1. MgNbCoIr (F$\bar{4}$3m): DFT-r2SCAN lightness (L*) 78, a* 1, b* (CIELAB color) -5, C*$_{ab}$ 5
2. La$_4$SiO$_8$ (Pnma): r²SCAN shifted to the HSE06 gap static refractive index n(0) 1.92, electronic dielectric constant 3.69, refractive index at a wavelength of 589 nm 1.95, birefringence Δn at long wavelengths 0.028, double refraction for 589 nm light 0.030, Abbe number V$_d$ 45
3. Cs$_3$SrNp$_2$O$_9$ (P3m1): r²SCAN+U Bader partial charge averaged over Cs sites 0.85 e, Bader partial charge averaged over Sr sites 1.66 e, Bader partial charge averaged over Np sites 2.85 e, Bader partial charge averaged over O sites -1.10 e
4. TiSiAs (P4/nmm): DFT-r2SCAN reflectance at 450 nm 52 %, reflectance at 550 nm 50 %, reflectance at 633 nm 45 %, reflectance at 650 nm 45 %
5. ordered Hg$_{0.5}$Cd$_{0.5}$S (R3m): r²SCAN+rVV10 dE_g/dP 26.6 meV/GPa, calculated change in band gap per unit volumetric strain -1.67 eV, calculated volume deformation potential of the minimum direct band gap -1.67 eV, bulk modulus 62.6 GPa
6. RaMgF$_4$ (Cmc2$_1$): DFT-HSE06 calculated E$_g$ (direct) 8.84 eV, bandgap calculated with spin–orbit coupling (SOC) 8.68 eV, calculated direct gap E$_g$,dir with spin-orbit coupling included 8.68 eV
7. Pd$_{14}$AgSb (P4/mmm), 121Sb nuclear gamma resonance (NGR) spectrum: DFT-r2SCAN Sb IS vs. InSb 1.74 mm/s, e²qQ for Sb 1.02 mm/s, V$_{zz}$(Sb) -2.33 ×10²¹ V/m², quadrupole asymmetry parameter for antimony 0.00
8. NbV$_7$Mo$_4$ (P$\bar{1}$): DFT-r2SCAN PDOS(E$_F$) of niobium 4d orbitals per eV per atom of Nb 0.64, PDOS(E$_F$) of vanadium 3d orbitals per eV per atom of V 1.32, PDOS(E$_F$) of molybdenum 4d orbitals per eV per atom of Mo 0.50